First-principles data

C2H5 adsorbed on Ni/Si-terminated NiSi(010) (axes b < a < c) by rev-vdW-DF2 -> minimum adsorbate–surface C–Si distance 1.91 Å, intra-adsorbate C–H bond length 1.10 Å, d_C–C of the adsorbed species 1.53 Å